DFT results

At the r2SCAN+rVV10 level, Ac₂OSn (space group P4/nmm) shows a shear modulus G of 33 GPa and a Young's modulus (Y) of 84 GPa.